DFT results

O-precovered Ru(0001) (5.9 O per nm²) with adsorbed CH₃OH, 1.02 nm² cell; rev-vdW-DF2 (remark: this method missed its lab check on clean surfaces); adsorption energy, with more negative values meaning stronger binding -1.03 eV; ΔE_ads relative to the clean surface (positive = weaker adsorption) -0.27 eV
Al(CH₃)₃ adsorbed on the Rh(211) surface precovered with 7.5 × 10^14 CH₃/cm², 1.07 nm² cell; optB88-vdW//rev-vdW-DF2 (remark: the same calculation in rev-vdW-DF2 missed its lab check on clean surfaces; an adsorbed state may be short-lived; it may split as it lands); adsorption energy, with more negative values meaning stronger binding -0.62 eV
N₂H₄ adsorbed on the Mo(321) surface precovered with 12.6 × 10^14 NH/cm², 1.11 nm² cell; r2SCAN+rVV10//rev-vdW-DF2 (remark: the same calculation in rev-vdW-DF2 missed its lab check on clean surfaces); adsorption energy, with more negative values meaning stronger binding -1.24 eV; ΔE_ads relative to the clean surface (positive = weaker adsorption) 0.81 eV